First-principles data

| Formula | Symmetry | Theory | Result |
|---|---|---|---|
| Ni1 Pd2 Sc4 Zn1 | R-3m | DFT (r2SCAN) | imaginary part of the dielectric constant due to interband transitions at 0.5 eV 53; imaginary part of the dielectric constant due to interband transitions at 0.75 eV 22; imaginary part of the dielectric constant due to interband transitions at 1 eV 13; imaginary part of the dielectric constant due to interband transitions at 1.25 eV 8.7; imaginary part of the dielectric constant due to interband transitions at 1.5 eV 6.6; imaginary part of the dielectric constant due to interband transitions at 2 eV 7.2 |
| Br1 O1 Rb3 | Pnma | hybrid DFT (HSE06) | calculated electronic band gap 2.38 eV |
| Co2 Cr1 Fe3 O24 P6 | R3 | r²SCAN+U | net magnetization 0.17 μB per atom |
| Ge1 Na1 O5 W1 | C2/c | r²SCAN+U | me* 2.20 m0 |
| Co1 Hf2 Rh1 | P4/mmm | DFT (r2SCAN) | cell volume per atom 16.7 A^3/atom |
| Ca3Pd7Ga2 | R-3m | DFT (r2SCAN) | EFG Vzz (Ga) -9.18 ×10²¹ V/m²; η of the EFG at Ga 0.00; Ga quadrupolar coupling constant CQ (absolute value) 38.0 MHz; highest pure quadrupole resonance frequency of gallium 19.0 MHz |
| In3Se | R-3m | r²SCAN+rVV10 | real relative permittivity (n² − k²) at 633 nm -9.3; dielectric loss factor ε″ at 633 nm wavelength 26 |
| Mn1 Sb1 Se4 | C2/m | r²SCAN+rVV10 | density of states at the Fermi level 0.26 per eV per atom |
| Br4 Mn1 Rb1 Tl1 | P2_1/m | r²SCAN+U+rVV10 shifted to the HSE06 gap | direct-transition absorption onset at α = 1 × 10⁴ cm⁻¹ 4.71 eV; calculated absorption onset relative to the band gap 0.07 eV; direct-transition absorption onset at α = 10 × 10⁴ cm⁻¹ 4.88 eV; direct contribution to the absorption coefficient at 589 nm 0.00 per μm; η_max of an ideal 0.5 μm thick solar cell (direct transitions only) 0.0 % |
| As1 Ge2 Ni6 | P-62m | DFT (r2SCAN) | volume-normalized absorption cross section of a small nanosphere in water (400–700 nm) 18 μm²/μm³; volume-normalized absorption cross section of a small nanosphere in water (700–1350 nm) 3.7 μm²/μm³ |
| La8 Zn1 | I4/mmm | DFT (r2SCAN) | density of states at the Fermi level 1.38 per eV per atom |
| As1 Si1 Zr1 | P4/nmm | DFT (r2SCAN) | color coordinate L* 73; a* -5; b* -5; colour coordinate C* (CIELAB) 7 |
| Ge1 Mn1 Ni4 | C2/m | DFT (r2SCAN) | Ge quadrupolar coupling constant CQ (absolute value) 6.56 MHz; highest pure quadrupole resonance frequency of germanium 1.08 MHz |
| Ag3 In4 Mg1 Sr2 | P-4m2 | DFT (r2SCAN) | reflectance at a wavelength of 450 nm 48 %; reflectance at a wavelength of 550 nm 69 %; reflectance at a wavelength of 633 nm 76 %; reflectance at a wavelength of 650 nm 77 % |
| Ca1 Ga2 Ir2 | P4/nmm | DFT (r2SCAN) | imaginary part of the dielectric constant due to interband transitions at 3 eV 11; imaginary part of the dielectric constant due to interband transitions at 5 eV 4.9 |
| Cs4HgSb2 | R-3m | r²SCAN+rVV10 | calculated electronic band gap 1.08 eV |
| Ba1 P3 Rh5 | Cmcm | DFT (r2SCAN) | shortest Rh–P bond length 2.24 Å; shortest Ba–P bond length 3.28 Å |
| Al3 Mg4 | P6/mmm | DFT (r2SCAN) | real relative permittivity (n² − k²) at 633 nm -35; dielectric loss factor ε″ at 633 nm wavelength 15 |
| Cl7 Cu1 Mn2 Rb1 | I-4m2 | hybrid DFT (HSE06) | calculated electronic band gap 0.00 eV |
| SrZnMnF6 | P312 | r²SCAN+U | Zn quadrupolar coupling constant CQ (absolute value) 1.82 MHz; highest pure quadrupole resonance frequency of zinc 0.547 MHz; EFG Vzz (Mn) 1.65 ×10²¹ V/m²; η of the EFG at Mn 0.00; Mn quadrupolar coupling constant CQ (absolute value) 13.2 MHz; highest pure quadrupole resonance frequency of manganese 3.96 MHz |
| C1 Cr1 Na2 O7 P1 | P2_1/m | r²SCAN+U | E_f -2.26 eV per atom |
| Li1 S4 Ti1 U1 | Imma | DFT (r2SCAN) | density of states at the Fermi level 0.47 per eV per atom |
| La1 Rh2 Zn3 | P6/mmm | DFT (r2SCAN) | bulk modulus B0 118 GPa |
| orthorhombic Ti6Sn5 | - | DFT (r2SCAN) | N(EF) including spin-orbit coupling 0.67 per eV per atom |
| tungsten dinitride | P6_422 | DFT (r2SCAN) | mh* (ab plane) 1.1 m0; hole eff. mass (c direction) 0.67 m0 |
| Cr1 O12 Sr4 Ta3 | Im-3m | r²SCAN+U | free-carrier plasma energy without interband screening 2.70 eV; lowest-energy plasmon 1.64 eV; transparency bandwidth above the plasmon resonance 1.80 eV; fraction of incident sunlight absorbed by an opaque specimen 70 %; visible light transmittance of a 10 nm film 96 %; mean ε2 over 800–2500 nm (interband only, no Drude term) 5.3 |
| Ce2 Rb1 S8 Sb1 | Cm | r²SCAN+rVV10 | electron effective mass along the a axis 9.4 m0 |
| Ba5Pb3 | I4/mcm | DFT (r2SCAN) | avg. Bader charge (Ba) 1.12 e; avg. Bader charge (Pb) -1.86 e |
| Ag2 Br6 Mn1 | Pnnm | DFT (r2SCAN) | mean atomic spin moment of manganese including its induced spin density 3.04 μ_B |
| Cu1 Ga2 Li1 Se4 | I-42m | DFT (r2SCAN) | calculated electronic band gap 0.89 eV |
| Ba1 Ga1 Ge1 Zn2 | I4mm | DFT (r2SCAN) | EFG Vzz (Ba) 4.63 ×10²¹ V/m²; η of the EFG at Ba 0.00; Ba quadrupolar coupling constant CQ (absolute value) 26.4 MHz; highest pure quadrupole resonance frequency of barium 13.2 MHz; EFG Vzz (Zn) -2.99 ×10²¹ V/m²; η of the EFG at Zn 0.03 |
| O4 Rb3 Ta1 | Pnma | DFT (r2SCAN) | E_above_hull 0.0 meV/atom; cohesion energy 5.11 eV per atom; density 4.78 g/cc; spin-orbit-corrected formation energy per atom -2.416 eV per atom |